formula & symmetry & case & functional & remark & result & expt. \\
\hline
Ag5Mg5Sb & P3m1, trigonal & - & r2SCAN+rVV10 & - & density 6.13 g/cm³; energy above competing phases 67 meV/atom; cohesive energy 2.70 eV/atom; states at Fermi level 0.21 per eV per atom & - \\
Y4P2S & R-3m, rhombohedral & - & r²SCAN & - & net moment 0.00 μB/atom & - \\
Pt2PdZr & Cmcm, orthorhombic & - & r²SCAN & - & resistivity at 300 K of a square wire 8 nm wide in r2SCAN 48.9 μΩ cm & - \\
La2FeRhO6 & P21/c & (11-2) surface & r²SCAN & - & surface energy 1.33 J/m2 & - \\
PON & I-43m & - & r2SCAN, quasi-harmonic to first order & - & mean linear thermal expansion at 300 K by r2SCAN 2.6 10⁻⁶/K; mean linear thermal expansion from 300 to 1000 K by r2SCAN 4.9 10⁻⁶/K; mean Grüneisen parameter at 300 K by r2SCAN 0.09; thermal pressure coefficient at 300 K by r2SCAN 0.11 MPa/K & - \\
CdAu5Si & Cmcm, orthorhombic & - & r²SCAN & - & bulk modulus 114 GPa & - \\
BiInPt2 & P-6m2, hexagonal & - & r2SCAN+rVV10 & - & density 13.95 g/cm³; energy above competing phases 14 meV/atom; cohesive energy 4.80 eV/atom; states at Fermi level 0.42 per eV per atom & - \\
ZnIrSbS2 & Pca21 & - & G0W0 with the Wannier-Mott model (from r2SCAN) & estimated for the indirect exciton, with the direct one at 2.28 eV, and with the binding by the Wannier-Mott model & calculated optical gap by G0W0 and the Bethe-Salpeter equation 2.03 eV & - \\
perovskite CdVO3 & Pnma & - & r2SCAN+U & - & net moment 0.00 μB/atom & - \\
VAlO3 & R3c, rhombohedral & - & r2SCAN+U & - & shear modulus 102 GPa; Young's modulus 267 GPa & - \\
HfSnS3 & Pnma & - & HSE06+D3 & - & static permittivity 20.7 & - \\
PdAl2O4 (palladium aluminate) & I-42d, tetragonal & - & a learned potential, quasi-harmonic to first order, on a structure that the potential relaxed and DFT didn't & - & mean linear thermal expansion at 300 K by a learned potential 1.9 10⁻⁶/K; mean linear thermal expansion from 300 to 1000 K by a learned potential 3.5 10⁻⁶/K; mean Grüneisen parameter at 300 K by a learned potential 0.36; thermal pressure coefficient at 300 K by a learned potential 0.76 MPa/K; thermal expansion along a at 300 K by a learned potential 2.4 10⁻⁶/K; thermal expansion along b at 300 K by a learned potential 2.4 10⁻⁶/K & - \\
Zn2HgAsI3 & Pmm2, orthorhombic & - & r2SCAN+rVV10 & - & net moment 0.00 μB/atom & - \\
La2CuSbSe5 & Pnma & - & r2SCAN+rVV10 & - & net moment 0.00 μB/atom & - \\
YPrTe2 & R-3m, rhombohedral & - & r2SCAN+rVV10 & - & density 6.57 g/cm³; energy above competing phases 23 meV/atom; states at Fermi level 0.53 per eV per atom & - \\
NbHfONS2 & P21, monoclinic & - & r2SCAN+rVV10 & - & cohesive energy 6.50 eV/atom & - \\
dolomite calcium magnesium carbonate & - & - & Boltzmann equation in r2SCAN & - & share of the lattice thermal conductivity that is tunnelling between modes at 300 K by the Boltzmann equation in r2SCAN 5.00 %; ratio of the best direction's lattice thermal conductivity to the worst's at 300 K by the Boltzmann equation in r2SCAN 1.22; lattice thermal conductivity in its worst direction at 300 K by the Boltzmann equation in r2SCAN 6.27 W/(m K); mean width of the phonons, as a share of their frequency, at 300 K by the Boltzmann equation in r2SCAN 1.80 %; mean lattice thermal conductivity in r2SCAN at 300 K 7.18 W/(m K) & thermal conductivity 5.3 W/(m K) (dolomite, 293 K, mineral cement in sandstone) \\
Ca2Pt3O8 & R-3m & - & r²SCAN & - & mean linear thermal expansion at 300 K in the full quasi-harmonic approximation by r2SCAN 4.9 10⁻⁶/K; share of the positive part of the expansion at 300 K that modes with a negative Grüneisen parameter cancel, by r2SCAN 6 %; ratio of the lattice thermal conductivity to the linear expansion at 300 K in r2SCAN 5.55 MW/m & - \\
Gd2Ba6Te3O18 & I4/mmm, tetragonal & - & r²SCAN & the magnetic order is undecided & largest atomic moment 6.82 μB; magnetisation 0.00 T; lead of parallel spins over the best other order 0.0 meV per magnetic atom & - \\
Fe4RhAlSi4 & P4mm & - & r²SCAN & - & volume 10.9 Å³/atom & - \\
TlSbO2 & C2/c, monoclinic & - & r2SCAN with the gap of HSE06, with independent particles & - & film's extinction coefficient k at 248 nm 1.33; film's refractive index n at 248 nm 2.78 & - \\
SnSe (tin monoselenide) & R3m, rhombohedral & (11-26) surface plane & r²SCAN & - & surface energy 0.29 J/m2 & - \\
Ni7LiO8 & Fm-3m, cubic & - & r²SCAN & the magnetic order is undecided & net moment 0.06 μB/atom & - \\
RhNb12Ge3 & Fm-3, cubic & (3 1 2) surface plane & r²SCAN & - & surface energy 2.29 J/m2 & - \\